Q: What does PBE0-D3(BJ)//ωB97X-D3(BJ) give for the gas-phase dissociative ionization e⁻ + BF3(NCMe) → BF3⁺ + MeCN + 2 e⁻ (NCMe: acetonitrile) (remark: not checked against measurements)?
A: The thermochemical threshold at 0 K is 15.40 eV.

Task: estimate the ωB97M-V//ωB97X-D3(BJ) result for the gas-phase dissociative ionization e⁻ + SnH3(NMe2) → SnH2(NMe2)⁺ + H + 2 e⁻ (remark: not checked against measurements).
Answer: thermochemical threshold at 0 K 9.64 eV

Q: What does r2SCAN-D4//ωB97X-D3(BJ) give for the dissociative attachment process e + SiHCl → H⁻ + SiCl in the gas phase (remark: not checked against measurements)?
A: The thermochemical threshold at 0 K is 2.28 eV.

Task: estimate the B2GP-PLYP-D3(BJ)//ωB97X-D3(BJ) result for the gas-phase dissociative ionization e⁻ + nPrCOOH → CH3CH2CHC(O)OH + H⁺ + 2 e⁻ (parent molecule: butyric acid) (remark: this method's mean absolute error is over its lab check's limit).
Answer: thermochemical threshold at 0 K 17.47 eV